Computed values

| Formula | Symmetry | Case | Method | Remark | Result |
|---|---|---|---|---|---|
| gas-phase reaction MoOF4 + SiH(NH2)3 → MoH(OSi(NH2)3)F4 | - | second reactant: a molecular model of a hydride on nitride; surface modeled: silicon nitride | ωB97X-D3(BJ) | the new group bends back onto the metal, which a surface may not allow | ΔS$_r$(T = 298 K, P = 1 bar) -191.2 J/(mol K); change in zero-point energy on reaction 12.5 kJ mol⁻¹ |
| amorphous InGaZnO4 of low density (5.24 g/cm³) | - | Zn atom (bonded to 4 O; 3.09 Å from the defect) at an O vacancy with one H 2.4 Å away (charge -1; as H on metal; the missing O was bonded to 1 Ga and 2 Zn; the metals nearest to the vacant site are Zn at 1.5 Å, Ga at 1.6 Å, Zn at 1.6 Å, Zn at 3.5 Å and Ga at 3.6 Å) | r²SCAN | such values missed their lab check; a learned potential made the glass; metals trap two of the electrons, and in HSE06 such forms are almost never as stable as charge +1 | ⁶⁷Zn NMR quadrupolar coupling parameter C_Q -17.5 MHz; quadrupole asymmetry parameter η 0.64 |
| wurtzite gallium mononitride | - | interstitial sodium atom, defects of charge +1 at 1×10²⁰ cm⁻³, no scattering by free electrons or holes, mean over crystal directions | HSE06 (partly with r²SCAN force constants) + T-matrix and Boltzmann transport | the same calculation in r2SCAN missed its lab check on dopants that give free carriers; the defect's scattering is probably a little low | lattice thermal conductivity at 300 K with defect scattering from force-constant changes only (defect mass neglected) 149 W/(m·K) |
| monoclinic zirconium(IV) oxide | P2$_1$/c | nitrogen–chlorine defect pair (N$_\text{O}$–Cl$_\text{O}$), charge -1, spin 1/2, on the O site with 4 Zr at a mean 2.21 Å and the O site with 3 Zr at a mean 2.09 Å, about C1 symmetry, nucleus: Zr with 7 O at 2.06 to 2.28 Å, 3.11 Å from the atom with the most spin | r²SCAN on HSE06 geometries | hardly checked against measurements for such a metal; the orbital term is left out, and may be large; the isotropic part lacks core polarization; in a test radical the isotropic part was over 25% off the all-electron value | Zr-91 spin-dipolar hyperfine constant A$_{dip}$ (A∥ = A$_{iso}$ + 2A_dip) -6.47 MHz |
| WO3 | P21/c | Sc on W's site | r²SCAN | this charge state isn't settled | Q$_{Bader}$(Sc), q = +2 2.12 e; Q$_{Bader}$(Sc), q = +1 2.13 e; Q$_{Bader}$(Sc), q = 0 2.14 e; Q$_{Bader}$(Sc), q = -3 2.16 e |
| 4H-SiC substrate with its polar faces covered by nitrided SiO$_2$ | - | C atom (bonded to 1 H at 1.09 Å, 1 C at 1.70 Å and 2 Si at 1.85 Å; 4.1 Å from the defect's centre; 0.1 Å into the amorphous SiO2 from the interface at the Si face (0001) of 4H-SiC) at an O vacancy with added 2 H (charge +2; 1.3 Å into the amorphous SiO2 from the interface at the Si face (0001) of 4H-SiC) in a stack | PBEsol ΔSCF on HSE06 geometries | atoms' shifts narrowly missed their lab check; one small model of the interface; a final state kept from drawing electrons into an empty level | C 1s BE shift vs. the same atom without the defect 2.10 eV; initial-state contribution to the C 1s core-level shift relative to the same atom without the defect 2.02 eV; final-state term of ΔE$_B$(C 1s) relative to the same atom in the defect-free model 0.08 eV |
| h-BN | P63/mmc | Al on B's site next to Be on B's site, at the measured lattice, charge +1, spin 1, about C1 symmetry, nucleus: N with 2 B at 1.44 to 1.45 Å and 1 Be at 1.58 Å, 2.73 Å from the atom with the most spin | PBEsol on HSE06 geometries | - | ¹⁴N Fermi contact hyperfine constant 2.25 MHz; axial part b of the ¹⁴N hyperfine interaction (A∥ = a$_{iso}$ + 2b) 5.83 MHz; ¹⁴N nuclear quadrupole coupling constant 2.63 MHz; spin-up minus spin-down electron count in the atom's Voronoi cell 0.246 electrons |
| silanol-terminated SiO$_2$(101) in the α-cristobalite structure, α$_{OH}$ = 4.9 OH/nm² (single silanols only) | - | reaction O-Fe(C5H5)* + H2S → O-Fe(SH)* + CpH (co-reactant's ligand exchange; following O-H* + FeCp2 → O-Fe(C5H5)* + CpH; the grafted Fe is bonded to one O and one OH of the surface), in-plane supercell area 1.63 nm² | ωB97M-V//r²SCAN+rVV10 | not checked against measurements | precursor-state adsorption energy before reaction (negative = bound) -0.52 eV; energy of reaction between isolated reactants and isolated products 0.12 eV; reaction energy at the most stable site found, from separated reactants to separated products 0.00 eV; energy of reaction from isolated reactants to adsorbed products, before any product desorbs -0.53 eV; E$_{des}$ (product) 0.65 eV |
| interstitial H near the Ge(001)/HfO$_2$ interface | - | 3.8 Å into the amorphous HfO2 from interface 1, the upper (001) face of Ge against HfO2, bonded to 1 O at charge +1, bonded to 3 Hf at charge -1 | TASK | one site in one model; one charge is only metastable; includes a wider rearrangement of the stack; its rebonding leaves an atom further out short of a bond; its depth differs with its charge; the same calculation in HSE06 missed its lab check | thermodynamic transition level ε(+1/0) relative to the Ge valence band maximum 2.01 eV; thermodynamic transition level ε(+1/-1) relative to the Ge valence band maximum 1.02 eV |
| gaseous TiCl(NH2)2 | - | name: diamidochlorotitanium | binary-encounter-Bethe (BEB) theory on G0W0 levels//ωB97X-D3(BJ) | not checked against measurements | 8 eV total electron ionisation (EI) cross-section 0.0171 Å²; 10 eV total electron ionisation (EI) cross-section 0.137 Å²; 12 eV total electron ionisation (EI) cross-section 0.782 Å²; 15 eV total electron ionisation (EI) cross-section 2.63 Å²; 20 eV total electron ionisation (EI) cross-section 5.62 Å²; 30 eV total electron ionisation (EI) cross-section 9.53 Å² |
| association complex formed by Al(CH$_3$)$_2$Cl and SiH$_2$I$_2$ in the gas phase before they exchange ligands to yield Al(CH$_3$)ClI and SiH$_2$ICH$_3$ | - | spin singlet | ωB97X-D3(BJ) | - | Al–C distance (bond broken in the reaction) 1.95 angstrom; Al-C Mayer bond order (bond broken by the reaction) 1.10; Si–I distance (bond broken in the reaction) 2.45 angstrom; Si-I Mayer bond order (bond broken by the reaction) 1.03; d(Al–I) for the bond formed by the reaction 2.85 angstrom; Al-I Mayer bond order (bond formed by the reaction) 0.33 |
| an intermediate of the gas-phase silylation Pt(CH3)2(cod) + SiHCl3 → Pt(SiCl3)(CH3)(cod) + CH4 | - | singlet, whose only reacting bonds are the old Pt-C and the new Pt-Si; cod: 1,5-cyclooctadiene | ωB97X-D3(BJ) | - | d(H–C) for the bond formed by the reaction 2.47 angstrom; H-C Mayer bond order (bond formed by the reaction) 0.03 |